Within transition-state theory on r2SCAN+rVV10 with PBEsol's prefactor, a single iron adatom at the B-type step edge, with its triangular microfacet, on palladium (111) (remark: this method missed its lab check on barriers; the adatom is metastable, as it's lower once it enters or rearranges the surface; the slab's magnetism may be an artefact) is found to have a hop frequency per pathway on the terrace at 25 °C of 2e+10 s⁻¹ and a hop frequency per pathway on the terrace at 100 °C of 5.5e+10 s⁻¹.
Within transition-state theory on RPBE with PBEsol's prefactor, the isolated Cr adatom on Pt(111) at an A step (square microfacet) (remark: the same calculation in r2SCAN+rVV10 missed its lab check on barriers) is found to have a hop frequency per pathway on the terrace at 25 °C of 9.7e+09 s⁻¹, a hop frequency per pathway on the terrace at 100 °C of 3e+10 s⁻¹ and a hop frequency per pathway on the terrace at 250 °C of 1.1e+11 s⁻¹.
a lone copper adatom at a close-packed step on Cu(100) whose edge has cobalt in every second site was studied in transition-state theory on r2SCAN+rVV10 with PBEsol's prefactor (remark: this method missed its lab check on barriers; the added element's arrangement is assumed), where its hop frequency per pathway on the terrace at 25 °C equals 100 s⁻¹, its hop frequency per pathway on the terrace at 100 °C equals 13000 s⁻¹, its hop frequency per pathway on the terrace at 250 °C equals 3.5e+06 s⁻¹ and its hop frequency per pathway on the terrace at 400 °C equals 7.8e+07 s⁻¹.